Calculated properties

With HISS, we obtain for PtRu₂Ti₃(101) surface (#123) (d_slab = 5.9 Å) an electronic density of states near the Fermi level (within about 0.2 eV) of 0.251 states/eV per atom.
Calculations on a film, in (101) orientation, of CoIn₂ (thickness of about 8 Å, with substitution of the outermost Co by Fe) with PBEsol yield a work function φ of 4.33 eV.
With PBEsol, we obtain for a neutral P vacancy (VP) in Al₂AsP (#115) (relative to the pure elements, supercell of 32 atoms) (remark: doubtful: the cell's symmetry or starting geometry may have kept it from a lower structure) a formation enthalpy of 4.21 eV.
With PBEsol, we obtain for Sb substituting for Al (next to 3 C) in Al8C3N4 (R-3m) (1 in 24) an electronic density of states near the Fermi level (within about 0.4 eV) of 0.107 states/eV per atom.